First-principles data

[PBEsol + a wind-force scattering model] Cu (copper) (space group Fm-3m), migration of a substitutional In impurity atom into a neighboring V_Cu, d = 2.53 Å, Δ(x, y, z) = (0, 0.5, 0.5) in fractional coordinates (remark: the same calculation in r2SCAN missed its lab check): wind effective charge–resistivity product K for current along the hop direction (negative if the atom is pushed with the electrons) = -96 μΩ·cm
[PBE0-D3(BJ)//ωB97X-D3(BJ)] gas-phase dissociative electron attachment e⁻ + SnMe(NMe2)2 → SnMe(NMe2)⁻ + NMe2 (remark: not checked against measurements): 0 K thermochemical limit for the reaction = 0.53 eV